Crystal; Symmetry; Case; Functional; Remark; Result
Ga2ZnSiAs4; I-42m, no. 121; (110) facet; r2SCAN meta-GGA; -; surface energy γ 0.75 J m⁻²
V3Ta2Si; P6_3/mmc, no. 194; -; revTPSS; -; ΔHf -0.39 eV per atom
InAsTe3; R3m, no. 160; -; r2SCAN meta-GGA; -; computed band gap Eg 0.36 eV
TaTi2C3; Immm, no. 71; -; r2SCAN meta-GGA; -; B0 289 GPa
In3Bi2O8; C2/m, no. 12; -; r2SCAN meta-GGA; -; "equilibrium crystal shape (ECS) elongation 1.04; equilibrium crystal shape (ECS) flatness 2.84; Wulff area ratio A_{hkl}/A_total for the dominant form 58 %; average surface energy of the equilibrium crystal shape 0.47 J m⁻²; energy of formation of a 5 nm nanocrystal -1.404 eV per atom"
CuCdAlS3; Cm; Fe on Al's site; the study of a defect (r2SCAN, along one configuration coordinate); -; full width at half height of the defect luminescence band at room temperature 0.22 eV
SnInTe2; R-3m, no. 166; H interstitial; r2SCAN meta-GGA; sensitive to the k-mesh; single-atom hydrogen binding energy in the host -0.82 eV
MgSr2H6; P-3m1, no. 164; -; HSE06 hybrid DFT; -; "computed smallest direct band-gap energy Eg,dir 4.15 eV; bandgap calculated with spin–orbit coupling (SOC) 3.72 eV"
Ga16Sr8S31; P1, no. 1; -; HSE06 hybrid DFT; -; computed band gap Eg 2.80 eV
Bi2Ge2S5; P-3m1, no. 164; -; HSE06 hybrid DFT; -; computed band gap Eg 0.93 eV
In2Zn3Te6; R3, no. 146; -; r2SCAN+rVV10; -; mean atomic volume 31.5 Å³ per atom
Sb2Si3O9; P6_3/m, no. 176; scheme: MBD-FI, parts: layers; HSE06+MBD-FI (on r2SCAN+D4's structures); -; exfoliation energy at the HSE06+MBD-FI level 35.5 meV Å⁻²
SbTeSe4; P2/m, no. 10; -; r2SCAN+rVV10; -; mean atomic volume 27.1 Å³ per atom
WLi4O5; P-1, no. 2; -; r2SCAN meta-GGA; -; "self-trapping energy of the electron polaron 0.72 eV; electron polaron level below the CBM 1.79 eV"
HfSe15O32; Cm, no. 8; -; HSE06+D3; -; ΔHf -0.81 eV per atom
Ni2Sn; P63/mmc; interstitial H; r2SCAN meta-GGA; -; "single-atom hydrogen binding energy in the host -0.37 eV; change in cell volume induced by one extra hydrogen atom 3.9 Å³; change in total magnetic moment of the cell on adding one H atom 0.00 μB"
BiScO3; C2/c; -; r2SCAN meta-GGA; -; "mass per unit volume 7.29 g/cm³; energy relative to competing phases 25 meV atom⁻¹; atomisation energy per atom 5.49 eV per atom"
Ge15RuTe8Se8; P1; -; r2SCAN meta-GGA; -; B0 31 GPa
TaCsI6; C2/c, no. 15; -; r2SCAN+rVV10; -; "modulus of rigidity (G) 8 GPa; elastic modulus 21 GPa"
defect chalcopyrite Ga2CdTe4; -; -; r2SCAN+rVV10; -; ΔHf -0.44 eV per atom
BaB2O4; Pbcn, no. 60; -; r2SCAN meta-GGA; -; "equilibrium crystal shape (ECS) elongation 1.533; equilibrium crystal shape (ECS) flatness 1.58; Wulff area ratio A_{hkl}/A_total for the dominant form 41 %; average surface energy of the equilibrium crystal shape 0.45 J m⁻²; energy of formation of a 5 nm nanocrystal -2.825 eV per atom; Wadell sphericity of the Wulff polyhedron 0.82"
MnHg3Ag8Ge4O16; Imm2, no. 44; -; HSEsol; -; mean atomic volume 14.5 Å³ per atom
Gd3Y5O12; P1; interstitial O; r2SCAN meta-GGA; -; "single-atom oxygen binding energy in the host -0.68 eV; change in cell volume induced by one extra oxygen atom 7.3 Å³; change in total magnetic moment of the cell on adding one O atom 0.00 μB"
NaKSiF6; Pnma, no. 62; -; r2SCAN meta-GGA; -; "mass per unit volume 2.80 g/cm³; energy relative to competing phases 6 meV atom⁻¹; atomisation energy per atom 4.69 eV per atom"
HgNO3; P2_1, no. 4; (011) facet; r2SCAN meta-GGA; -; surface energy γ 0.18 J m⁻²
Pt7Ge; Fm-3m, no. 225; (111) facet; r2SCAN meta-GGA; -; surface energy γ 1.48 J m⁻²
NiTiY; P4/nmm, no. 129; -; revTPSS; -; net magnetization 0.00 μB per atom
Ta2ScS6; C2/m, no. 12; -; r2SCAN+rVV10; -; B0 41 GPa
FeCaF5; P2_1/c, no. 14; -; r2SCAN+U (on a learned potential's structures, which DFT didn't relax again where its forces were small, with any size correction from that potential's own relaxations); -; F vacancy migration barrier along the lowest-energy path 0.749 eV
PtCuS2; Pmna, no. 53; -; r2SCAN meta-GGA; -; "mass per unit volume 7.33 g/cm³; energy relative to competing phases 34 meV atom⁻¹; atomisation energy per atom 4.26 eV per atom; electronic density of states at the Fermi level N(EF) 0.30 per eV per atom"
BaTi4O9; Pmmn; -; r2SCAN meta-GGA; -; B0 154 GPa
ZrBa2O3; Immm, no. 71; -; r2SCAN+rVV10; -; B0 87 GPa